Simulation summary

* Bi5Sn2In5 [C2/m]: r2SCAN+rVV10 400–700 nm absorption cross section per volume of a sphere in water in the small-particle limit 7.5 μm²/μm³, 700–1350 nm absorption cross section per volume of a sphere in water in the small-particle limit 1.6 μm²/μm³
* Ru4Ti3Ge [Pmmm], Mössbauer signal from 99Ru nuclei: DFT (r2SCAN) average isomer shift relative to Ru metal -0.18 mm/s
* In2AgF7 [R-3m]: DFT (r2SCAN) average volume per atom 13.3 Å^3/atom
* CsB7O10(OH)2 [C2/c]: DFT (r2SCAN) H quadrupolar coupling magnitude 0.242 MHz, highest NQR transition frequency for H 0.185 MHz
* CdLi2Ge [Fm-3m]: DFT (r2SCAN) (remark: metallic, and in good metals electrons carry most of the heat) Pugh's ratio B/G 2.66, longitudinal sound velocity 3.65 km s⁻¹, transverse acoustic velocity 1.83 km s⁻¹, average speed of sound 2.05 km s⁻¹, θD 241 K, theoretical minimum κL 0.63 W/mK
* ScCuTe2 [C2/m]: r2SCAN+rVV10 mean Cu Bader volume 15.2 Å³, mean Sc Bader volume 11.8 Å³, mean Te Bader volume 36.5 Å³
* Ti3Pr2BaO10 [Cmcm]: DFT (r2SCAN) electron effective mass m* 0.70 m_e
* AlAu6Pd2 [C2/m]: DFT (r2SCAN) unscreened Drude plasma frequency ħω_p 6.69 eV, minimum principal-axis bare plasma energy ħω_p,min 6.51 eV, localized surface plasmon resonance quality factor −ε1/ε2 at 633 nm 0.90, opaque-surface solar absorptance α_sol 28 %, visible light transmission (VLT) through a 10 nm film 40 %, bandwidth of hyperbolic dispersion 0.00 eV
* C14H18O10S2 [P-1]: r2SCAN+rVV10 second-order elastic constant C11 24.0 GPa, second-order elastic constant C12 11.9 GPa, second-order elastic constant C13 11.2 GPa, second-order elastic constant C22 21.6 GPa, second-order elastic constant C23 10.4 GPa, second-order elastic constant C33 26.4 GPa
* AlNiLa4 [P2_1/m]: DFT (r2SCAN) Al quadrupolar coupling magnitude 1.90 MHz, highest NQR transition frequency for Al 0.569 MHz
* SnCs2I6 double perovskite: r2SCAN+rVV10 band gap pressure coefficient -204 meV/GPa, calculated ∂Eg/∂(ln V) 2.83 eV, calculated volume deformation potential of the minimum direct band gap 2.83 eV, bulk modulus −V(∂P/∂V) 13.9 GPa
* HfCaK2Se4 [P2/m]: r2SCAN+rVV10 calculated direct band gap with SOC 1.16 eV